(101) surface of α-cristobalite SiO<sub>2</sub> with a single-silanol density of 4.9 nm⁻², C atom (in C6H17HfN2S; bonded to 3 H and C; one of 2 alike) of the adsorbed product of the step O-Hf(NEtMe)3* + H2S → O-Hf(NEtMe)2(SH)* + HNEtMe (earlier: Hf(NEtMe)4 binds at O-H and loses NEtMe as HNEtMe), areal coverage of 0.61 per square nanometer; r2SCAN ΔSCF on r2SCAN+rVV10 geometries (remark: not checked against measurements; the product may have lower forms); C 1s core-level shift vs. C bound to 3 H and another C in gas-phase TEMAH -0.41 eV; initial-state contribution to the C 1s core-level shift relative to C bonded to 3 H and C in gaseous Hf(NEtMe)4 0.20 eV; final-state relaxation contribution to the C 1s BE shift with respect to the C atom bonded to 3 H and C in the gas-phase tetrakis(ethylmethylamido)hafnium molecule -0.61 eV
bare Mo(110), C atom (bonded to 3 H and N) of intact adsorbed MeNH2, coverage 0.89 per nm²; r2SCAN ΔSCF on r2SCAN+rVV10 geometries (remark: not checked against measurements); core-level C 1s binding-energy shift (relative to C bonded to 3 H and N in gaseous MeNH2, after adding the adsorbate-free surface's work function) -0.99 eV; initial-state part of the C 1s shift (relative to C bonded to 3 H and N in gaseous MeNH2, after adding the adsorbate-free surface's work function) 1.62 eV; final-state (screening) part of the C 1s shift (relative to C bonded to 3 H and N in gaseous MeNH2, after adding the adsorbate-free surface's work function) -2.61 eV
clean Si<sub>0.5</sub>Ge<sub>0.5</sub>(100)-p(2×2) with buckled dimers, C atom (bonded to 3 C) of intact adsorbed Ru(EtCp)2, areal coverage of 0.82 per square nanometer; HSE06 ΔSCF on r2SCAN+rVV10 geometries (remark: not checked against measurements; one random arrangement of the alloy; partly dissociated, with a bond stretched by over 18%; less sure, as electrons probably drifted into a level that the hole pulls down); core-level C 1s binding-energy shift (relative to C bonded to 3 C and Ru in gaseous Ru(EtCp)2) -0.82 eV
Si(100)-(2×1), with one Cl on each dimer atom, C atom (in CH2; bonded to 2 H, and to 2 Si of the surface) of reacted CH2 (inserted into a surface Si-Si bond), coverage 0.85 per nm²; r2SCAN ΔSCF on r2SCAN+rVV10 geometries (remark: not checked against measurements; other products may be lower); carbon 1s core-electron binding energy shift (ΔCEBE) from C bonded to 4 H in gaseous CH<sub>4</sub> -1.76 eV; initial-state C 1s chemical shift referenced to C bonded to 4 H atoms in the free CH<sub>4</sub> molecule 1.59 eV; C 1s final-state shift (screening part only) vs. C bonded to 4 H in CH<sub>4</sub>(g) -3.35 eV
clean Al(111), C atom (in C6H5CoO; bonded to O and Co) of the adsorbed product of the step CoCp(CO)2 → Co(C5H5)(CO)* + CO*, areal coverage of 0.91 per square nanometer; RPBE ΔSCF on r2SCAN+rVV10 geometries (remark: not checked against measurements; the product may have lower forms); C 1s CLS (ref. C bonded to O and Co in gaseous Co(C5H5)(CO)2, work function of the adsorbate-free surface added) -2.37 eV
clean Cu(111), C atom (bonded to 3 H and Al; one of 2 alike) of intact adsorbed AlMe2(OiPr), areal coverage of 0.67 per square nanometer; RPBE ΔSCF on r2SCAN+rVV10 geometries (remark: not checked against measurements); C 1s CLS (reference: C bonded to 3 H and Al in gas-phase Al(CH3)2(OiPr), work function φ of the adsorbate-free surface added) -2.04 eV
SiO<sub>2</sub> on (11-20) 4H-SiC, C atom (bonded to 1 H at 1.09 Å and 3 Si at 1.86 to 1.90 Å; bonded to the added H; 2.2 Å into the 4H-SiC from the interface) at a Si vacancy with added 2 H (charge 0; 2.1 Å into the 4H-SiC from the interface) in a stack; HSE06 ΔSCF (remark: atoms' shifts narrowly missed their lab check; one small model of the interface); C 1s binding energy minus its average over interior sites of the 4H-SiC without the defect 0.07 eV
bare 4H-SiC(11-20), C atom (bonded to 2 H, O and C) of intact adsorbed EtOH, coverage 0.93 per nm²; r2SCAN ΔSCF on r2SCAN+rVV10 geometries (remark: not checked against measurements; at best metastable, as a reacted form is lower; less sure, as electrons probably drifted into a level that the hole pulls down); C 1s core-level shift (CLS) vs. gas-phase EtOH C bonded to 2 H, O and C -0.07 eV; final-state (screening) part of the C 1s shift (relative to C bonded to 2 H, O and C in gaseous EtOH) -1.75 eV
beta-Si<sub>3</sub>N<sub>4</sub> (0001) (clean surface), C atom (bonded to H and 2 C; C-C 1.36 to 1.42 Å; one of 2 alike) of intact adsorbed HfCp(NMe2)3, areal coverage of 0.67 per square nanometer; r2SCAN ΔSCF on r2SCAN+rVV10 geometries (remark: not checked against measurements; the surface is metastable, as it has a lower form; partly dissociated, with a bond stretched by over 18%; at best metastable, as a reacted form is lower); C 1s XPS chemical shift vs. C bonded to H, 2 C and Hf in the free HfCp(NMe2)3 molecule -0.02 eV; initial-state part of the C 1s shift (relative to C bonded to H, 2 C and Hf in gaseous HfCp(NMe2)3) 0.92 eV; C 1s final-state (relaxation) shift relative to C bonded to H, 2 C and Hf in gas-phase CpHf(NMe2)3 -0.94 eV
bare monoclinic HfO2(001), C atom (in C3H9Si; bonded to 3 H and Si; one of 3 alike) of reacted SiMe3(NHSiMe3) (split into C3H10NSi (on Hf) and C3H9Si (on O)), coverage 0.95 per nm²; PBEsol ΔSCF on r2SCAN+rVV10 geometries (remark: not checked against measurements; the surface is metastable, as it has a lower form; other products may be lower); core-level C 1s binding-energy shift (relative to C bonded to 3 H and Si in gaseous SiMe3(NHSiMe3)) -0.08 eV
hydroxylated monoclinic ZrO2(-111), with 2.3 terminal OH, 2.3 bridging OH and 2.3 H2O per nm², C atom (in C9H24HfN3; bonded to 3 H and C; one of 3 alike) of the adsorbed product of the step O-H* + Hf(NEtMe)4 → O-Hf(NEtMe)3* + HNEtMe, coverage 0.75 per nm²; r2SCAN ΔSCF on r2SCAN+rVV10 geometries (remark: not checked against measurements; the product may have lower forms); C 1s core-level shift vs. C bound to 3 H and another C in gas-phase TEMAH -0.60 eV; initial-state contribution to the C 1s core-level shift relative to C bonded to 3 H and C in gaseous Hf(NEtMe)4 0.26 eV; final-state relaxation contribution to the C 1s BE shift with respect to the C atom bonded to 3 H and C in the gas-phase tetrakis(ethylmethylamido)hafnium molecule -0.86 eV
hydroxylated α-Al<sub>2</sub>O<sub>3</sub>(0001) surface with 15.3 bridging OH groups per nm², C atom (in a molecule with no bond to the surface; bonded to 3 H and C) of intact adsorbed BuOH, areal coverage of 0.73 per square nanometer; HSE06 ΔSCF on r2SCAN+rVV10 geometries (remark: not checked against measurements); core-level C 1s binding-energy shift (relative to C bonded to 3 H and C in gaseous BuOH) -0.73 eV